DFT results

## MoOBr$_4$* → MoBr$_4$* + O* on the Si-terminated Mo$_5$Si$_3$(110) surface
r2SCAN+rVV10//rev-vdW-DF2 results
remark: this method puts whole depositions too far uphill
surface reaction energy ΔE, each adsorbate in its own cell: -0.31 eV

## reaction H2* → 2 H* on Ru/Si-terminated CsCl-type RuSi(110) precovered with 14.4 H per nm², surface cell area 0.97 nm²
r2SCAN+rVV10//rev-vdW-DF2 results
remark: not checked against measurements
surface reaction energy ΔE, each adsorbate in its own cell: -0.29 eV

## surface reaction N(CH$_3$)$_3$* → CH$_3$N(CH$_2$)CH$_3$* + H* over θ-CuAl$_2$(101) (Al/Cu termination)
optB88-vdW//rev-vdW-DF2 results
remark: not checked against measurements
surface reaction energy ΔE, each adsorbate in its own cell: 0.37 eV

## elementary step SiCl$_3$N(C(CH$_3$)(NCH$_3$))(CH$_3$)* → SiCl$_3$* + Me-amd* on CoSi$_2$(110) with mixed Co/Si termination, Me-amd: N,N'-dimethylacetamidinate
RPBE//rev-vdW-DF2 results
remark: not checked against measurements; a lower, chelated state may have been missed
surface reaction energy ΔE, each adsorbate in its own cell: -1.06 eV

## SiOₓ glass (x = 1.75, simulated as Si$_{40}$O$_{70}$), reaction Si-Si + HBr → Si-Br + H-Si of one molecule with one Si-Si bond, average of 3 typical bonds
PBE0-D3(BJ) on r2SCAN+rVV10 geometries results
remark: the same calculation in r2SCAN+rVV10 missed its lab check on reaction energies; the glass is a bond-switching model; many such bonds gave no path
reaction energy ΔE referenced to the isolated molecule and the bare glass, negative if favorable: 1.19 eV

## bromine transfer from adsorbed SiBr$_3$ to the Si-terminated HfSi(210) surface (b < c < a setting) to form adsorbed SiBr$_2$
r2SCAN+rVV10//rev-vdW-DF2 results
remark: not checked against measurements
surface reaction energy ΔE, each adsorbate in its own cell: -0.38 eV

## P loss from adsorbed MoP(PF$_3$)$_3$ to give Mo(PF$_3$)$_3$* and P* on β-Mo$_2$N(001) with Mo/N termination
optB88-vdW//rev-vdW-DF2 results
remark: this method puts whole depositions too far uphill
surface reaction energy ΔE, each adsorbate in its own cell: 0.08 eV

## Al(CH$_3$)$_3$* → Al(CH$_3$)$_2$* + CH$_3$* on CH$_2$CHCH$_2$-precovered (3.0 nm⁻²) Al/Rh-terminated RhAl(110), surface cell area 1.01 nm²
r2SCAN+rVV10//rev-vdW-DF2 results
remark: this method puts whole depositions too far uphill
surface reaction energy ΔE, each adsorbate in its own cell: -0.43 eV

## decomposition of chemisorbed or physisorbed CH$_3$CH$_2$CH to surface-bound CH$_3$CH$_2$C and H on Si/Ti-terminated Ti$_5$Si$_3$(0001)
RPBE//rev-vdW-DF2 results
remark: not checked against measurements; the program warned about an electronic state
surface reaction energy ΔE, each adsorbate in its own cell: -1.01 eV

## (2×1) Ge(100) with I on every dimer atom, one each, etch step (*Ge)2(*GeI)GeI + H(g) → Ge-H-Ge, with the radical bridging the two atoms whose bond has parted (H• breaking the Ge-Ge back bond), 1.28 nm² surface cell
RPBE//r2SCAN+rVV10 results
remark: not checked against measurements; a structure isn't fully relaxed; its electronic state is in doubt
reaction energy with the separated reactants as the zero of energy: -1.11 eV

## amorphous GeS2, reaction S-S + H2O → S-OH + H-S of one molecule with one S-S bond, at one 2.02 Å bond picked as typical, with the attacked S bonded to 1 S and 1 Ge, and the leaving S to 1 S and 1 Ge at an angle of 105° to the bond
rev-vdW-DF2 on r2SCAN+rVV10 geometries results
remark: the same calculation in r2SCAN+rVV10 missed its lab check on reaction energies; a learned potential made the glass
reaction energy ΔE referenced to the isolated molecule and the bare glass, negative if favorable: 0.64 eV

## reaction Al(C2H5)* → Al* + C2H5* on Al-terminated Al3Ti(110) precovered with 10.7 C per nm², surface cell area 1.4 nm²
r2SCAN+rVV10//rev-vdW-DF2 results
remark: this method puts whole depositions too far uphill; the surface itself rearranges; the layer rearranges into a lower form than its reference; the layer has a lower arrangement that the search missed; may include a further rebuilding of the surface
surface reaction energy ΔE, each adsorbate in its own cell: -0.29 eV

## decomposition of chemisorbed or physisorbed CH$_2$C(C)CH$_2$ to surface-bound CH$_2$C(C)CH and H on Al/Ru-terminated RuAl(110)
RPBE//rev-vdW-DF2 results
remark: not checked against measurements
surface reaction energy ΔE, each adsorbate in its own cell: 0.02 eV

## decomposition of the BCl adsorbate to B and Cl adatoms on rhodium (100)
r2SCAN+rVV10//rev-vdW-DF2 results
remark: not checked against measurements
surface reaction energy ΔE, each adsorbate in its own cell: -0.98 eV

## CH$_3$C(CH$_3$)NH* → CH$_3$C(CH$_3$)N* + H* on the Al-terminated NiAl(100) surface
optB88-vdW//rev-vdW-DF2 results
remark: not checked against measurements
surface reaction energy ΔE, each adsorbate in its own cell: -0.20 eV

## Si(110), with one H on each top Si atom, etch step (*Si)(*SiH)2Si• + XeF2(g) → (*Si)(*SiH)2SiF + XeF(g) (the dangling bond taking F from XeF2), 1.25 nm² cell
r2SCAN+rVV10 results
remark: not checked against measurements; other bonds change too
reaction energy from separated reactants to separated products: -3.26 eV
reaction energy before product desorption (relative to isolated reactants): -6.18 eV
E$_{des}$ of the gaseous product: 2.92 eV

## Si0.5Ge0.5(100)-(2×1), with one F on each dimer atom, etch step H(g) → H (on its neighbour Si), with the surface's Ge-Si parted (the first reaction of H• near the Ge-Si dimer bond of (*Si)2(*SiF)GeF), near the site: one Si atom starts bonded to F at 1.59, Ge at 2.38, Ge at 2.39, Ge at 2.46 Å, 1.22 nm² cell
HSE06-D3(BJ)//r2SCAN+rVV10 with a ωB97M-V cluster correction results
remark: not checked against measurements; its electronic state is in doubt; one random arrangement of the alloy
reaction energy with the separated reactants as the zero of energy: -1.33 eV

## amorphous Si2N2O with 1.7 NH2, 3.4 OH and 3.4 NH per nm², etch step (*N)(*O)2Si(OH) + H2O(g) → (*N)(*O)Si(OH)2 + *OH (H2O breaking the Si-O back bond, with a neighbouring group of the surface as the proton's relay), at the Si that starts bonded to O at 1.62, O at 1.63, O at 1.63 and N at 1.71 Å, whose 1.63 Å bond breaks, 1.18 nm² cell
r2SCAN+rVV10 results
remark: not checked against measurements; its edge-sharing tetrahedra may be unusually reactive; one patch of a glass that a learned potential made; one site of one small amorphous model; the surface is metastable, as it has a lower form
product energy minus the sum of the isolated reactant energies: 0.03 eV

## splitting of surface-bound N$_2$H$_4$ into 2 surface-bound NH$_2$ fragments on ruthenium(10$\bar{1}$5) with a pre-existing oxygen coverage of 8.9 atoms per nm², surface cell area 1.35 nm²
r2SCAN+rVV10//rev-vdW-DF2 results
remark: not checked against measurements; the layer rearranges into a higher form than its reference, and a lower one may exist; the search may have missed a lower arrangement of the layer
surface reaction energy ΔE, each adsorbate in its own cell: -0.79 eV

## SiH$_2$Cl$_2$* → SiHCl$_2$* + H* on Mo-precovered, Si-terminated Mo$_3$Si(110) (17.7 Mo/nm²), surface cell area 1.35 nm²
RPBE//rev-vdW-DF2 results
remark: not checked against measurements; an adsorbed state may be short-lived; it may split as it lands
surface reaction energy ΔE, each adsorbate in its own cell: -2.57 eV

## reaction Hf(N(CH3)2)3(NH3)(Cp)* → Hf(HN(CH3)2)(N(CH3)2)2(NH2)(Cp)* on Hf/N-terminated HfN(100)
RPBE//rev-vdW-DF2 results
remark: this method puts whole depositions too far uphill
surface reaction energy ΔE, each adsorbate in its own cell: -0.82 eV

## reaction Zr(N(CH3)2)* → Zr(CH3NCH2)* + H* on Al-terminated D023-ZrAl3(110)
rev-vdW-DF2 results
remark: this method puts whole depositions too far uphill
surface reaction energy ΔE, each adsorbate in its own cell: 0.22 eV

## F-covered monoclinic ZrO$_2$($\bar{1}$11), 18.0 F atoms/nm², ligand transfer F* + SiHCl(CH3)2 → H* + SiFCl(CH3)2, which hands H to a top Zr atom (originally bonded to 5 F and 3 O), 1.33 nm² surface cell
rev-vdW-DF2//r2SCAN+rVV10 results
remark: not checked against measurements; the product has a lower form; the starting site has a lower form; the surface is metastable, as it has a lower form
reaction energy from the separated reactants to the separated products: 0.79 eV
energy to desorb the gaseous product: 0.53 eV

## dissociation of adsorbed N$_2$H$_4$ into adsorbed NH$_2$NH and H on F-precovered Mo(321) (10.8 F atoms per nm²), surface cell area 1.11 nm²
RPBE//rev-vdW-DF2 results
remark: not checked against measurements; the layer rearranges into a higher form than its reference, and a lower one may exist
surface reaction energy ΔE, each adsorbate in its own cell: -0.12 eV

## MoOCl$_4$(ads) → MoCl$_4$(ads) + O(ads) on tetragonal MoSi$_2$(112) (Si termination, Si precoverage 16.9 nm⁻²), surface cell area 1.24 nm²
optB88-vdW//rev-vdW-DF2 results
remark: this method puts whole depositions too far uphill; the surface itself rearranges; the layer rearranges into a lower form than its reference; the layer has a lower arrangement that the search missed
surface reaction energy ΔE, each adsorbate in its own cell: -1.49 eV

## glassy HfSiO$_4$, reaction Si-O + CH3OH → Si-OCH3 + H-O of one molecule with one Si-O bond, at one Si–O–Hf linkage of 103° chosen for a low-energy product, scissile bond 1.59 Å, 4 O around the attacked Si, 1 Si and 1 Hf around the leaving O
PBE0-D3(BJ) on r2SCAN+rVV10 geometries results
remark: the same calculation in r2SCAN+rVV10 missed its lab check on reaction energies; a learned potential made the glass; other bonds change too; the search is unsure in glasses with a metal
reaction energy ΔE referenced to the isolated molecule and the bare glass, negative if favorable: -0.93 eV

## glassy La$_2$O$_3$, reaction La-O + HBr → La-Br + H-O of one molecule with one La-O bond, average of 3 typical bonds
r2SCAN on r2SCAN+rVV10 geometries results
remark: the same calculation in r2SCAN+rVV10 missed its lab check on reaction energies; a learned potential made the glass; the search is unsure in glasses with a metal; at some sites the attacked bond doesn't fully break; at some sites it includes a lasting rearrangement of the glass
reaction energy ΔE referenced to the isolated molecule and the bare glass, negative if favorable: -0.77 eV

## OH-terminated α-Al$_2$O$_3$(0001) with a bridging-OH coverage of 15.3 per nm², reaction O-H* + O-SiH(NMe2)2* → (O)2SiH(NMe2)* + HNMe2 (later ligand exchange; following O-H* + SiH(NMe2)3 → O-SiH(NMe2)2* + HNMe2; the grafted Si is bonded to one O of the surface), 1.37 nm² surface cell
r2SCAN+rVV10 results
remark: not checked against measurements
ΔE$_{rxn}$ (separated products, best site found): 0.18 eV

## otherwise bare InAs(110), reaction PH2* → PH* + H* (decomposition of an adsorbed fragment; the group's H moves to a surface As atom that is three or more bonds from its site) at two bonded surface atoms (In-PH2 and As-H), 1.57 nm² surface cell
r2SCAN+rVV10 results
remark: not checked against measurements; the surface rearranged as it relaxed
energy of the products relative to the reactants: 1.18 eV

## the reaction Ta(CH3O)4N* → Ta(CH3O)3N* + CH3O* on N-terminated ε-TaN(10-11)
r2SCAN+rVV10//rev-vdW-DF2 results
remark: this method puts whole depositions too far uphill
surface reaction energy ΔE, each adsorbate in its own cell: -1.20 eV

## InN (0001) surface, 2×2, In adatoms, otherwise adsorbate-free, reaction Ga(CH3)3(g) → Ga(CH3)2* + CH3* (dissociative adsorption; Ga(CH3)2 goes to the In adatom and CH3 to the In rest atom) at an adatom and the nearest rest atom (bare In and bare In), 1.30 nm² surface cell
rev-vdW-DF2//r2SCAN+rVV10 results
remark: not checked against measurements; its electronic state is in doubt
reaction energy with the separated reactants as the zero of energy, to the product: -0.95 eV

## hydroxylated monoclinic HfO$_2$(001), with 7.6 bridging OH per nm², reaction O-H* + O-GaMe2* → (O)2GaMe* + CH4 (later ligand exchange; following O-H* + GaMe3 → O-GaMe2* + CH4; the grafted Ga is bonded to two O of the surface), 1.06 nm² supercell
r2SCAN+rVV10 results
remark: not checked against measurements; may be largely strain
reaction energy to the separated products: 0.40 eV
ΔE to the adsorbed products (before desorption): 0.14 eV
energy of desorption of the volatile reaction product: 0.26 eV